reaction Hf(N(CH3)2)2(NH2)(Cp)* + H* → Hf(N(CH3)2)(NH2)(Cp)* + HN(CH3)2* on Hf/N-terminated HfN(100) / rev-vdW-DF2 (remark: a much lower path may exist) / d_TS(Hf-N), breaking bond: 3.58 Å / forming N-H bond distance at the TS: 1.41 Å / transition-state imaginary-mode wavenumber with immobile slab atoms, sign dropped: 606 cm^-1 / net charge on the adsorbate at the saddle point (Bader partitioning): -0.49 e / ZPE correction to E_a,fwd: -0.02 eV
HCOO adsorbed on Ru(0001) precovered with 11.8 F per nm², 1.02 nm² cell / rev-vdW-DF2 / closest O(ads)–Ru(surf) contact: 2.04 Å / intramolecular O–C bond length of the adsorbed species: 1.27 Å / intramolecular C–H bond length of the adsorbed species: 1.10 Å
SiMe3Cl adsorbed on bare rutile GeO2(110), coverage 0.93 per nm², intact / r2SCAN+rVV10 (remark: at best metastable, as a reacted form is lower in r2SCAN+rVV10) / E_def(surface): 0.17 eV / adsorbate preparation energy: 0.08 eV / interaction energy (E_int) of the distorted fragments, adsorbate and surface: -1.25 eV / nonlocal correlation contribution to the adsorption energy (dispersion): -0.46 eV
(0001)-oriented wurtzite-phase ZnO, surface-hydroxylated to 5.6 bridging OH groups/nm², surface Zn atom (bonded to 4 O; 1.3 Å below the adsorbate-free surface's top heavy atom; one of 2 alike) beside intact adsorbed N2H4, coverage 0.92 per nm² / HSE06 ΔSCF on r2SCAN+rVV10 geometries (remark: the slab has an unscreened polarization field; the slab's own field lowers the top's lines by roughly 0.2 eV against the substrate's; its calibration, in a metal, may not carry over; a bond of the surface opens) / Zn 2p3/2 core ionization energy (relative to the vacuum level of the surface with no adsorbate, calibrated using one experimental peak): 1024.66 eV
water-induced Cd–Se bond scission in aqueous Cd(OH)(H2O)2-SeH (a molecular model of CdSe), 3 further explicit waters, in pure water, hydrolysis / ωB97M-V/SMD//B3LYP-D4 (remark: this method missed its lab check; includes the metal's uptake of water; the metal may hold too few waters) / ΔE_elec of the reactant complex vs. separated reactants: -77.2 kJ/mol / electronic energy of the Cd–Se bond-breaking TS with respect to the isolated reactants: -12.2 kJ/mol / electronic energy ΔE of the product complex referenced to the free reactants: -13.8 kJ/mol
wurtzite Ga0.67Sc0.33N(0001) film sandwiched between C-terminated TaC(111) electrodes under short-circuit conditions, 8 cation planes thick, ordered alloy with zigzag chains of the rarer cation, rock-salt TaC strained to fit the film, abrupt single-domain model, at the interface that the polarization points toward / r2SCAN+rVV10 (remark: not checked against measurements) / areal density of contacts between gallium in the film and carbon in the electrode: 7.0 per nm² / shortest distance from a film gallium atom to an electrode carbon atom: 2.04 Å / average Ga(film)–C(electrode) bond length: 2.04 Å / areal density of contacts between scandium in the film and carbon in the electrode: 3.5 per nm² / shortest distance from a film scandium atom to an electrode carbon atom: 2.22 Å / average Sc(film)–C(electrode) bond length: 2.22 Å
ordered Hf0.5Zr0.5O2 (space group Pc), La_Hf defect, net spin 1 μB at charge 0 and 0 μB at charge -1 / HISS + one-dimensional multiphonon theory with HSE06 coupling (remark: the same atoms are lower as another defect; the host also self-traps holes; near or past the s-wave limit, so it only shows fast capture; such values missed their lab check badly, and real capture can be far faster) / direct NMP hole capture cross section, 300 K, charge state -1: 4.9e-13 cm²
α-quartz SiO2(10-10) with 7.6 vicinal silanols per nm², after adsorbing 1.5 HCl per nm², reaction HCl(g) → HCl(surface, split or whole), 1.31 nm² cell / RPBE//r2SCAN+rVV10 (remark: not checked against measurements) / integral reaction energy at this coverage, averaged from zero coverage: -0.01 eV / average reaction energy from 0.8 per nm² to this coverage: 0.03 eV
BN (space group F-43m), recoiling N atom, bonded to 4 B, 184-atom cell at 0 K, kicked about 3° off [100], 52° from pointing at a bonded neighbour, on a line that passes 0.2 Å from the N atom 3.6 Å ahead, one trajectory after a recoil of 29.7 eV / r2SCAN molecular dynamics / PKA displacement at t = 2.78 fs: 0.55 Å / PKA displacement at t = 3.92 fs: 0.75 Å / PKA displacement at t = 5.13 fs: 0.94 Å / PKA displacement at t = 7.83 fs: 1.32 Å / PKA displacement at t = 12.1 fs: 1.79 Å / PKA displacement at t = 17.83 fs: 2.19 Å
single adatom of Ag at a step of type A (square microfacet) on Al(111) / PBEsol / energy change for attachment to the step from the lower terrace, relative to the terrace site: -0.750 eV
reaction TiF4* → TiF3* + F* on Al-terminated γ-TiAl(110) precovered with 8.8 CH3 per nm², 1.37 nm² cell / RPBE//rev-vdW-DF2 (remark: the layer has a lower arrangement that the search missed; the barrier may be too high, as the path starts above the reactants' lowest state; the surface itself rearranges; the layer rearranges into a higher form than its reference, and a lower one may exist; the search may have missed a lower arrangement of the layer; may include a further rebuilding of the surface; the layer is metastable; any barrier to entering the layer is left out) / energy of the activated complex relative to the reactant in the gas phase: 1.82 eV
the aqueous cleavage of the Ta-O bond of TaO(OH)2-OTaO(OH)2 (a cluster model of Ta2O5) by HF2⁻, 1 further explicit water, etchant at 1 mol/L, a path on which the metal first binds the new group / ωB97M-V/C-PCM//B3LYP-D4 (remark: this method missed its lab check; includes the metal's uptake of water; the metal may hold too few waters; with so few waters the separated reactants lie too high, so the etchant seems too reactive; forms with a further bridge, which can be much lower, were left out) / G(product complex) − G(separated reactants) at 25 °C: -118.2 kJ/mol
transition state of the gas-phase protolysis Ti(N(CH3)2)2Cl2 + HI → Ti(N(CH3)2)2ClI + HCl, singlet path / ωB97X-D3(BJ) / length of the Ti-Cl bond being cleaved: 2.45 Å / Mayer bond order of the breaking Ti–Cl bond: 0.66 / length of the H-I bond being cleaved: 1.80 Å / Mayer bond order of the breaking H–I bond: 0.55 / r(Ti–I) for the bond being formed: 3.05 Å / MBO of the forming Ti–I bond: 0.47
zinc-blende Si0.5Ge0.5 (space group F-43m), V_Si–Sn_Ge, an ordered alloy, charge 0, spin 1, about C3v symmetry, nucleus: Sn with 3 Si at 2.69 to 2.70 Å, part of the defect, 3.12 Å from the atom with the most spin / r2SCAN on HSE06 geometries (remark: the ground state is unsure; probably depends on the cell's size) / net unpaired spin inside the atomic Voronoi polyhedron: -0.024 electrons
InP, P_In defect, charge +1, spin 1/2, about C3v symmetry, nucleus: In with 4 P at 2.54 to 2.61 Å, 6.44 Å from the atom with the most spin, mean of 3 alike / r2SCAN on HSE06 geometries (remark: its structure isn't quite that of the measured centre; the isotropic part lacks core polarization; in a test radical the isotropic part was over 25% off the all-electron value) / indium-115 isotropic HFC constant: 99.8 MHz / b(¹¹⁵In) (A∥ = a + 2b): 5.09 MHz
gas-phase oxidative-addition TS for Pt(CH3)2 + SiHCl3 → PtH(SiCl3)(CH3)2, singlet path, step 2 of 2 / ωB97X-D3(BJ) / magnitude of the imaginary wavenumber: 26 cm^-1 / sum of Hirshfeld charges on the atoms of the first reactant: 0.13 e
amorphous In-Zn oxide (In:Zn = 1:5), O atom (bonded to 1 In and 3 Zn; 3.54 Å from the defect) at interstitial H (charge +1; as a hydroxyl; nearest metals Zn at 2.2 Å, Zn at 2.4 Å, Zn at 2.6 Å, Zn at 2.7 Å and In at 2.8 Å) / HSE06 on r2SCAN geometries (remark: such values missed their lab check; a learned potential made the glass) / ¹⁷O quadrupolar coupling constant C_Q: -3.12 MHz
Lu-doped antipolar orthorhombic Pbca Hf0.5Zr0.5O2 with 6.25% Lu on the cation sites and 1.56% charge-compensating O vacancies on the O sites, clamped to the polar phase's (001) plane at -2% biaxial strain, in its own lowest orientation, one quasi-random Hf15Zr15Lu2O63 cell / r2SCAN+rVV10 / average QTAIM atomic charge of Lu: 2.20 e / average QTAIM atomic charge of Hf: 2.73 e / average QTAIM atomic charge of Zr: 2.69 e / average QTAIM atomic charge of O: -1.36 e
OH-terminated MgO(111) (initial bridging hydroxyl density 13.1 nm⁻²) with HCl adsorbed at a coverage of 4.4 nm⁻², 0.92 nm² cell / r2SCAN+rVV10 (remark: a rebuilt layer, which a real surface needn't reach) / back bonds broken per computational cell: 6
tungsten at the coincidence-lattice interface between the (111) face of Cu and the (0001) face of Ru, one solute atom per 0.72 nm², matched at 13:12 surface cells, rotated by 16.1°, Ru strained by -2.7% and -2.7% / r2SCAN (remark: this method missed its lab check; an idealized interface, with no sites tried inside the Ru; the conductor would break within itself first) / Rice-Wang ΔW_sep per solute, solute retained on the cleaved Cu surface (< 0 embrittling): 1.21 eV / ΔW_sep (solute on the Cu fracture surface): 0.27 J/m2
AlH(CH3)* dissociation into AlH* and CH3* on the Al/Ru-terminated RuAl(110) surface / rev-vdW-DF2 / d_TS(Al-C), breaking bond: 2.28 Å / transition-state imaginary-mode wavenumber with immobile slab atoms, sign dropped: 225 cm^-1 / net charge on the adsorbate at the saddle point (Bader partitioning): 0.23 e / ZPE correction to E_a,fwd: -0.07 eV
short-circuited TiN(111)/Pca2_1-ZrO2(001)/TiN(111) heterostructure with each electrode terminated by its Ti plane, 8 cation planes thick, rock-salt TiN strained to fit the film, abrupt single-domain model, polarization counted from cubic fluorite, with 1 O added for each outermost cation at its top interface, polarized away from the top interface / RPBE on r2SCAN+rVV10 geometries (remark: not checked against measurements) / electric field across the film thickness (negative when opposing the polarisation): -3.7 MV/cm
surface-bound SiH2Br2 on silicon-terminated Mo5Si3(110) / r2SCAN+rVV10//rev-vdW-DF2 (remark: the same calculation in rev-vdW-DF2 missed its lab check on binding energies) / ΔG_ads (harmonic approximation, 200 °C, 10 Pa): -0.34 eV / ΔG_ads (harmonic approximation, 300 °C, 10 Pa): -0.08 eV / ΔG_ads (harmonic approximation, 400 °C, 10 Pa): 0.17 eV
gaseous Zn(OSiMe3)2, name: bis(trimethylsiloxo)zinc / G0W0@ωB97X-D3(BJ)//ωB97X-D3(BJ) / ionisation energy of occupied level 1, counted from the highest, degenerate levels grouped: 10.1 eV
slab model of the monoclinic Hf0.5Zr0.5O2 (-111) surface (P21/c, free-standing, 6 cation layers), Hf and Zr in alternate planes, bare, doped with 2 Lu for Hf and 1 O vacancy per 44 Å² cell, dopants in the outermost cation layer / r2SCAN+rVV10 (remark: this method missed its lab check) / segregation energy of Lu from the film's middle, negative if favorable: -0.900 eV per Lu
gas-phase reaction [Ag(iPr-amd)]2 → 2 Ag(iPr-amd), iPr-amd: N,N'-diisopropylacetamidinato / a collision-limit estimate on r2SCAN-D4//PBE0-D3(BJ) (remark: not checked against measurements) / upper bound on log10(k∞/s⁻¹) at 200 °C: -15.5 / upper bound on log10(k∞/s⁻¹) at 300 °C: -9.1 / upper bound on log10(k∞/s⁻¹) at 400 °C: -4.6
alpha-Al2O3 (space group R-3c), H_i–Zn_Al, charge +2, spin 1, about C1 symmetry, nucleus: Zn with 3 O at 1.86 to 1.89 Å, part of the defect, 3.12 Å from the atom with the most spin / DD-PBE0 on HSE06 geometries / ⁶⁷Zn quadrupolar coupling constant C_Q: 46.4 MHz / net unpaired spin inside the atomic Voronoi polyhedron: -0.001 electrons
GaN (space group P6_3mc), Li substituting for Ga at an a-type threading edge dislocation (TED), Burgers vector 1/3⟨11-20⟩, line along [0001], glide plane (1-100), core structure: 8 ring, one defect per 10.4 Å of line / r2SCAN (remark: not checked against measurements) / ε(0/-1) − E_VBM,bulk at the core: 0.82 eV / ε(-1/-2) − E_VBM,bulk at the core: 1.13 eV / Fermi level above the bulk VBM at which the defect in the bulk changes between charge states 0 and -1: 0.25 eV / Fermi level above the bulk VBM at which the defect in the bulk changes between charge states -1 and -2: 0.73 eV
threefold-coordinated Ga atom with one dangling bond and three N neighbours, near the interface between Si3N4 and the polar faces of Al0.25Ga0.75N, 0.6 Å into the Al0.25Ga0.75N from interface 1, the metal face, (0001), of Al0.25Ga0.75N against Si3N4, total charge 0, reaction: Ga• + HF → Ga-F + H / r2SCAN+rVV10 (remark: one path at one site in one model; a carrier stays in the bands, so the reacting atoms have another charge; not checked against measurements) / energy of the separated products relative to the separated reactants: -0.45 eV
atomic I adsorbed on Si-terminated NbSi2(10-12) precovered with 9.1 Cl per nm², 1.53 nm² cell / optB88-vdW//rev-vdW-DF2 (remark: the same calculation in rev-vdW-DF2 missed its lab check on clean surfaces; the surface itself rearranges; the layer rearranges into a higher form than its reference, and a lower one may exist; the layer has a lower arrangement that the search missed; the search may have missed a lower arrangement of the layer; may include a further rebuilding of the surface) / energy of adsorption (negative = exothermic): -1.71 eV / weakening of adsorption relative to the clean surface (positive if weaker): 1.06 eV
V2N (space group P-31m), bound C–vacancy pair, with the vacancy on the V site,, C next to 6 V, host N displaced off the lattice sites / RPBE on rescaled r2SCAN geometries (remark: not checked against measurements; the lowest interstitial has a host atom off its site, which may take a high barrier to reach; in the undisturbed crystal it would dissolve less, bind to vacancies more strongly and perhaps move faster; a site further from the vacancy may bind it more) / interstitial C–vacancy binding energy without zero-point correction (positive = attractive): 0.02 eV / trapping energy of interstitial carbon at the vacancy (positive if trapping is favourable, including r2SCAN zero-point energy): 0.02 eV
wurtzite AlN (space group P63mc), Be on Al's site next to a vacancy of N, charge +2, Cs symmetry / HSE06 at r2SCAN's lattice / average Be–N bond length (3 bonds of the defect Be, 72-site supercell, single k-point): 1.701 Å